Computed values

r2SCAN+rVV10 gives C6H10EuN3O11P2 (C2/c) a maximum integrated spin magnetization within an atomic sphere of 5.93 μ_B. r2SCAN gives Ga3Mg8Ge2 (Cmmm) a DOS at E_F of 0.20 per eV per atom. r2SCAN+U shifted to the HSE06 gap predicts that NpSc2NiO8 (C2/m) has a RI (long-wavelength limit) of 2.35, a high-frequency dielectric constant ε_∞ of 5.52, a RI at 589 nm of 2.56, a Δn(λ → ∞) of 0.300, a Δn(589 nm) of 0.286 and a direct absorption edge (α = 1 μm⁻¹) of 2.19 eV. r2SCAN gives Au6MgCa3Ge4 (Imm2) an average Bader volume of Ca of 13.7 Å³, an average Bader volume of Mg of 5.9 Å³, an average Bader volume of Au of 25.2 Å³ and an average Bader volume of Ge of 20.4 Å³. r2SCAN predicts that In2S3 (C2/m) has a hole mass 6° off [101] of 1.0 m_0, a hole effective mass along b of 1.2 m_0 and a hole mass 6° off [10−1] of 1.8 m_0. r2SCAN+rVV10 gives C21H14INO2S (P-1) a ⟨q_Bader⟩(C) of -0.01 e, a ⟨q_Bader⟩(H) of 0.07 e, a ⟨q_Bader⟩(O) of -1.36 e, a ⟨q_Bader⟩(N) of -1.36 e, a ⟨q_Bader⟩(S) of 3.08 e and a ⟨q_Bader⟩(I) of 0.20 e. r2SCAN+rVV10 gives C12H10Br2FeN2O6 (P21/c) a m_h* along c of 30 m_0. r2SCAN shifted to the HSE06 gap gives Rb3TlTe2O8 (P-3m1) a direct absorption edge (α = 1 μm⁻¹) of 3.98 eV, a calculated E_onset − E_g of 0.52 eV, a direct absorption edge (α = 10 μm⁻¹) of 4.02 eV, a linear absorption coefficient (direct transitions, 589 nm) of 0.00 per μm and an ideal solar cell efficiency for a 0.5 μm thick absorber with direct absorption only of 0.0 %. r2SCAN+rVV10 gives IrKH2Cl8 (P-1) an occupation n_3p per Cl atom of 5.3 and a barycentre of the filled part of the Cl 3p band referenced to the valence band edge E_v of -2.26 eV. r2SCAN gives Zr2Ni4GaAl (P-3m1) a mean imaginary part of the interband dielectric function from 800 to 2500 nm of 23. r2SCAN+rVV10 shifted to the HSE06 gap predicts that C24H18Cu2I2N4O3 (C2) has a RI (long-wavelength limit) of 1.98, a high-frequency dielectric constant ε_∞ of 3.92, a RI at 589 nm of 2.11, a Δn(λ → ∞) of 0.304, a Δn(589 nm) of 0.438 and a direct absorption edge (α = 1 μm⁻¹) of 2.45 eV. r2SCAN gives In3Na3GeO8 (R-3m) an electron DOS effective mass of 0.33 m_0, an effective density of states in the conduction band at 300 K of 4.8e+18 cm⁻³, an energy separation to the next conduction band of 3.44 eV, a hole eff. mass of 3.2 m_0, a hole density-of-states effective mass of 7.6 m_0 and an effective density of states in the valence band at 300 K of 5.2e+20 cm⁻³. r2SCAN gives Au3Pt2La (Imm2) an occupation n_5d per La atom of 2.2, a centroid of the occupied La 5d PDOS (E_F = 0) of -3.50 eV, an occupation n_4f per La atom of 0.2, a centroid of the occupied La 4f PDOS (E_F = 0) of -2.57 eV, an occupation n_5d per Pt atom of 9.1 and a centroid of the occupied Pt 5d PDOS (E_F = 0) of -2.87 eV. r2SCAN predicts that SnLa4GeO (Cmcm) has an occupation n_2p per O atom of 4.7 and a centroid of the occupied O 2p PDOS (E_F = 0) of -5.25 eV. r2SCAN gives Hf3ScY2N6 (C2/m) an absorptive part of the interband relative permittivity at 0.5 eV of 21, an absorptive part of the interband relative permittivity at 0.75 eV of 5.8, an absorptive part of the interband relative permittivity at 1 eV of 2.6, an absorptive part of the interband relative permittivity at 1.25 eV of 1.5, an absorptive part of the interband relative permittivity at 1.5 eV of 0.93 and an absorptive part of the interband relative permittivity at 2 eV of 0.51. r2SCAN+rVV10 gives Y4As2TeSe (P2/m) a ρλ figure of merit along the worst transport axis of 27.0 ×10⁻¹⁶ Ω m².